DFT results

the reaction SiHBr3* → SiBr3* + H* on Si-terminated TiSi(210) (axes b < c < a) by optB88-vdW//rev-vdW-DF2 (remark: the same calculation in rev-vdW-DF2 missed its lab check; it probably has a faster way to split) → ETS − EIS, with the adsorbed reactant as initial state 0.01 eV, transition-state level on the energy profile, with the gas-phase reactant as zero -1.74 eV
reaction Ru(Me-amd)(CO)* → Ru(Me-amd)* + CO* on Ru(0001), Me-amd: N,N'-dimethylacetamidinate by rev-vdW-DF2 (remark: this method puts whole depositions too far uphill) → reaction energy at infinite separation of the adsorbed species 0.28 eV
amorphous Al2O3 with 7.2 OH per nm², reaction [C4H10O3P]* + Mo(CO)6 → [C4H10O3P]Mo(CO)5* + CO at a full inhibitor layer of butylphosphonic acid (bound by BuPO3H2 + OH* → PC4H10O3* + H2O; 5.4 per nm²), 1.11 nm² cell, gas at 10 Pa by transition-state theory on ωB97M-V//r2SCAN+rVV10 (remark: not checked against measurements; a higher saddle may lie on the way; from a constrained structure, not a true saddle; one patch of a glass that a learned potential made; the constraint may raise the top; the reference layer relaxed to a lower form; the slab has a lower form; with estimated vibrations) → Arrhenius activation energy of the surface reaction starting from the adsorbed state at 250 °C 2.24 eV, log10 k_fwd (k_fwd in s⁻¹, adsorbed reactant) at 250 °C -9.3, log10 of the probability of reaction per gas-surface collision at 250 °C -21.8
bixbyite Y₂O₃, carbon in an interstitial position by hybrid DFT (HSE06) (remark: a lower state may be missing; a charge may not be stable; the host's gap may be too narrow; this method missed its lab check) → (+1/0) defect level above the top of the valence band 3.56 eV, (+1/0) defect level below the bottom of the conduction band 2.10 eV, (0/-1) defect level above the top of the valence band 3.63 eV, (0/-1) defect level below the bottom of the conduction band 2.03 eV
bare RuAl(110), surface Ru atom (bonded to 6 Al and 4 Ru, and to C and O of the adsorbate; level with the adsorbate-free surface's top heavy atom) beside intact adsorbed hexafluoroacetylacetone (enol), coverage 1.00 per nm² by r2SCAN ΔSCF on r2SCAN+rVV10 geometries (remark: its lab check passed, but had no case like this) → XPS chemical shift of Ru 3d5/2 from the substrate component 0.39 eV, Ru 3d5/2 core-level shift excluding final-state screening, relative to the same line of the substrate 0.38 eV, Ru 3d5/2 core-level shift from the substrate line (final-state part only) 0.01 eV
wurtzite GaN alloyed with Sr and Ti at 8.33% and 8.33% of the cation sites, respectively, stress-free, one quasi-random Ga40Sr4Ti4N48 cell, lowest unconstrained path found for polarization reversal in 48 formula units by HSE06 on r2SCAN+rVV10 geometries → theoretical band-gap energy (at the transition state) 2.66 eV
amorphous CaMgSi2O6, reaction Si-O + H2O → Si-OH + H-O of one molecule with one Si-O bond, at one 1.59 Å bond picked as typical, with the attacked Si bonded to 4 O, and the leaving O to 1 Si and 2 Ca at angles of 129° and 130° to the bond by transition-state theory on r2SCAN+rVV10 (remark: not checked against measurements; a learned potential made the glass; other bonds change too; may be several orders of magnitude too high; the search is unsure in glasses with a metal; the highest of 2 saddles; includes the molecule's move from another atom, where it may react more easily; the attacked bond doesn't fully break; a higher saddle may lie on the way; no tunnelling or back reaction) → log10 rate coefficient (s⁻¹, molecule already at the bond, 25 °C) -15.6
monoclinic HfO₂ in P2₁/c, oxygen self-interstitial, charge +2, atom: Hf with 8 O at 2.04 to 2.27 Å, 2.3 Å from the defect by r2SCAN ΔSCF (remark: such values missed their lab check, which had only other elements; the frozen core may make Hf's shifts 10 to 20% too large) → ΔEB(Hf 4f) relative to the perfect crystal 0.75 eV, Hf 4f initial-state CLS vs. defect-free bulk 0.77 eV, ΔEB(Hf 4f) due to final-state effects (vs. the pristine host) -0.02 eV